Computed values

When BiCa2BaAs (space group P4mm, tetragonal) is calculated with r2SCAN shifted to the HSE06 gap + SOC, the computed onset above band gap is 0.13 eV, the onset of direct absorption at 10 per μm is 2.08 eV, the direct absorption at 589 nm is 12 per μm and the efficiency of an ideal solar cell 0.5 μm thick by direct absorption is 28.1 %. When CdHgNaF6 (space group Pc, monoclinic) is calculated with r2SCAN shifted to the HSE06 gap, the computed onset above band gap is 0.03 eV, the onset of direct absorption at 10 per μm is 1.95 eV, the direct absorption at 589 nm is 18 per μm and the efficiency of an ideal solar cell 0.5 μm thick by direct absorption is 25.2 %. We ran r2SCAN shifted to the HSE06 gap on Ga2CoIO8 (space group Cmmm, orthorhombic) and found that its computed onset above band gap is 0.52 eV, its onset of direct absorption at 10 per μm is 3.89 eV, its direct absorption at 589 nm is 0.00 per μm and its efficiency of an ideal solar cell 0.5 μm thick by direct absorption is 6.9 %. When C17H16N2O5 (space group Cc, monoclinic) is calculated with r2SCAN+rVV10 shifted to the HSE06 gap, the computed onset above band gap is 0.01 eV, the onset of direct absorption at 10 per μm is 4.07 eV, the direct absorption at 589 nm is 0.00 per μm and the efficiency of an ideal solar cell 0.5 μm thick by direct absorption is 2.9 %. When FeGeOSe (space group Pca2_1, orthorhombic) is calculated with r2SCAN+rVV10 shifted to the HSE06 gap, the computed onset above band gap is 0.21 eV, the onset of direct absorption at 10 per μm is 2.06 eV, the direct absorption at 589 nm is 10 per μm and the efficiency of an ideal solar cell 0.5 μm thick by direct absorption is 21.1 %. When AuGeP (space group R3m) is calculated with r2SCAN shifted to the HSE06 gap, the computed onset above band gap is 0.59 eV, the onset of direct absorption at 10 per μm is 2.22 eV, the direct absorption at 589 nm is 8.0 per μm and the efficiency of an ideal solar cell 0.5 μm thick by direct absorption is 15.4 %. When BiCaLi (space group P-62m, hexagonal) is calculated with r2SCAN shifted to the HSE06 gap + SOC, the computed onset above band gap is 0.53 eV, the onset of direct absorption at 10 per μm is 1.91 eV, the direct absorption at 589 nm is 20 per μm and the efficiency of an ideal solar cell 0.5 μm thick by direct absorption is 17.3 %. We ran r2SCAN shifted to the HSE06 gap on Cd2TlNaO4 (space group I4/mmm, tetragonal) and found that its computed onset above band gap is 1.18 eV, its onset of direct absorption at 10 per μm is 2.87 eV, its direct absorption at 589 nm is 1.6 per μm and its efficiency of an ideal solar cell 0.5 μm thick by direct absorption is 6.6 %. We ran r2SCAN+rVV10 shifted to the HSE06 gap on K2RhBr5 (space group Cmcm) and found that its computed onset above band gap is 0.31 eV, its onset of direct absorption at 10 per μm is 2.37 eV, its direct absorption at 589 nm is 0.48 per μm and its efficiency of an ideal solar cell 0.5 μm thick by direct absorption is 16.7 %. When Li3Fe2P2O8F2 (space group P-1, triclinic) is calculated with r2SCAN+U shifted to the HSE06 gap, the computed onset above band gap is 0.87 eV, the onset of direct absorption at 10 per μm is 2.58 eV, the direct absorption at 589 nm is 0.20 per μm and the efficiency of an ideal solar cell 0.5 μm thick by direct absorption is 7.3 %. We ran r2SCAN shifted to the HSE06 gap + SOC on BiSr2Fr2Sb (space group P4mm, tetragonal) and found that its computed onset above band gap is 0.48 eV, its onset of direct absorption at 10 per μm is 1.99 eV, its direct absorption at 589 nm is 12 per μm and its efficiency of an ideal solar cell 0.5 μm thick by direct absorption is 22.2 %. When Fe3B7O14 (space group Cc, monoclinic) is calculated with r2SCAN+U shifted to the HSE06 gap, the computed onset above band gap is 1.48 eV, the onset of direct absorption at 10 per μm is 3.83 eV, the direct absorption at 589 nm is 0.00 per μm and the efficiency of an ideal solar cell 0.5 μm thick by direct absorption is 1.8 %.